First-principles data

According to DFT (r2SCAN), Ge2S6Si (Ibam) has a c-axis hole effective mass of 0.92 m_0, an effective hole mass parallel to a of 2.1 m_0 and an effective hole mass parallel to b of 4.0 m_0.
At the r2SCAN+rVV10 level, C14H9NOS (P21) shows an effective hole mass parallel to b of 8.2 m_0 and a hole mass 3° off the a-axis of 15 m_0.
According to DFT (r2SCAN), mückeite (BiCuNiS3) has an effective hole mass parallel to b of 0.86 m_0, a c-axis hole effective mass of 1.7 m_0 and an effective hole mass parallel to a of 3.3 m_0.
At the r2SCAN+rVV10 level, AlBiIn2S6 (C2/c) shows a hole mass 7° off the a-axis of 0.82 m_0, a hole effective mass mh* at 7° from the (001) normal of 1.5 m_0 and an effective hole mass parallel to b of 2.0 m_0.
At the r2SCAN+rVV10 level, NH4SbF6 (C2/c) shows a hole effective mass mh* at 3° from the (001) normal of 19 m_0 and an effective hole mass parallel to b of 32 m_0.
According to DFT (r2SCAN), F8Na2SrZr (I-4) has a basal-plane hole effective mass of 25 m_0 and a c-axis hole effective mass of 7.8 m_0.
At the r2SCAN+U level, Ba2La2Mn4O11 (Cmmm) shows an effective hole mass parallel to a of 0.27 m_0 and a c-axis hole effective mass of 4.9 m_0.
According to DFT (r2SCAN), MnRbS3Ti (P-1) has a hole mass 13° off the a-axis of 4.9 m_0 and a hole effective mass mh* at 13° from the (001) normal of 5.3 m_0.
At the r2SCAN+rVV10 level, C12H14BiBr5N2 (P21) shows an effective hole mass parallel to a of 0.47 m_0, an effective hole mass parallel to b of 3.3 m_0 and a mh* (⊥ ab plane) of 9.4 m_0.
According to r2SCAN+rVV10, CsCdPuS3 (Cmcm) has a c-axis hole effective mass of 1.9 m_0 and an effective hole mass parallel to a of 6.4 m_0.
According to DFT (r2SCAN), AmO4Sb (P21/c) has an effective hole mass parallel to b of 25 m_0 and an effective mass of holes in a direction inclined at 7° to [101] of 43 m_0.
At the r2SCAN+rVV10 level, HgKPS4 (P21/m) shows an effective hole mass parallel to b of 0.58 m_0, a hole mass 5° off the a-axis of 5.3 m_0 and a hole effective mass mh* at 5° from the (001) normal of 11 m_0.